Calculated properties

| formula | case | functional | remark | result |
|---|---|---|---|---|
| 4H-SiC | substitutional sodium impurity at the carbon site (Na(C)), 4H polytype, hexagonal (h) C site, charge +2, 1 unpaired electron, Na relaxed off the site, like an interstitial beside a vacancy, no free-carrier scattering, averaged over directions | PBEsol (partly with r2SCAN force constants) + T-matrix and Boltzmann transport | the same calculation in r2SCAN missed its lab check on dopants that give free carriers; the defect's scattering is probably a little low; leaves out scattering by the defect's spin or reorientation; may not be converged in the phonon mesh; from a small supercell, whose images affect the defect strongly; rough, as a distortion around the defect is nearly unstable; sensitive to a small gap between the defect's levels | κph (T = 300 K, n_def = 1 × 10¹⁷ cm⁻³) 422 W/m·K; phonon heat conductivity for 1 × 10¹⁸ defects per cubic centimetre at 300 K 401 W/m·K; lattice thermal conductivity κl (300 K, 1e19 defects/cm³) 302 W/m·K; phonon thermal conductivity at 300 K and a defect density of 1 × 10²⁰ cm⁻³ 133 W/m·K |
| α-Ga2O3 | interstitial silicon atom (Si(i)), charge +4, no free-carrier scattering, 1e20 defects/cm³, averaged over directions | PBEsol (partly with r2SCAN force constants) + T-matrix and Boltzmann transport | the same calculation in r2SCAN missed its lab check on dopants that give free carriers; the defect's scattering is probably a little low | κL (300 K, massless defect, IFC perturbation only) 11.0 W/m·K |
| diamond cubic Si | interstitial copper atom (Cu(i)), neutral, 1 unpaired electron | r2SCAN + T-matrix and Boltzmann transport | this method missed its lab check; leaves out scattering by the defect's spin or reorientation; sensitive to a small gap between the defect's levels | κph (T = 300 K, n_def = 1 × 10¹⁷ cm⁻³) 163 W/m·K; phonon heat conductivity for 1 × 10¹⁸ defects per cubic centimetre at 300 K 157 W/m·K; lattice thermal conductivity κl (300 K, 1e19 defects/cm³) 136 W/m·K; phonon thermal conductivity at 300 K and a defect density of 1 × 10²⁰ cm⁻³ 80.1 W/m·K; lattice thermal conductivity κL (300 K, 1e21 defects/cm³) 28.2 W/m·K |